First-principles data

Crystal & Space group & Case & Method & Remark & Surface energy [J/m²] \\
\hline
Hf2ZrN & Cmmm, No. 65 & (100) face, film thickness 4.8 Å & HSE06 hybrid DFT & doubtful: it includes the strain energy of another functional's geometry & 1.9 \\
LaCrS3 & Pnma, No. 62 & (001) face, film thickness 19.4 Å & r2SCAN meta-GGA & - & 0.8 \\
WTi2O6 & P-31m, No. 162 & (10-10) face, film thickness 17.2 Å & PET-OMat-S (machine-learned potential) & - & 1.4 \\
AgNiO2 & C2/c, No. 15 & (001) face, film thickness 9.9 Å & PET-OMat-S (machine-learned potential) & - & 0.5 \\
Mg4Sc5Al & P4/mmm, No. 123 & (110) face, film thickness 7.4 Å & MACE-MPA-0 (machine-learned potential) & - & 1.0 \\
Sc2Ni3Zn & P63/mmc, No. 194 & (10-10) face, film thickness 4.3 Å & r²SCAN+rVV10 & - & 2.0 \\
Zr3AuC & Cmcm & (110) surface, 12.9 Å film & r2SCAN meta-GGA & - & 2.1 \\
MnGaGe & I4/mmm, No. 139 & (001) face, film thickness 17.2 Å & DFT (PBEsol) & - & 1.3 \\
LaYCrN4 & P21/m & (110) surface, 7.6 Å film & DFT (PBEsol) & - & 1.1 \\
Pd4Au2Cu5 & C2/m & (100) surface, 6.4 Å film & HSE06 hybrid DFT & doubtful: it includes the strain energy of another functional's geometry & 1.5 \\
Rh3Sn & I4/mmm & (100) surface, 7.9 Å film & WC & doubtful: it includes the strain energy of another functional's geometry & 2.0 \\
ScZrNi2 & Fm-3m, No. 225 & (110) face, film thickness 8.9 Å & HSE06 hybrid DFT & doubtful: it includes the strain energy of another functional's geometry & 1.3 \\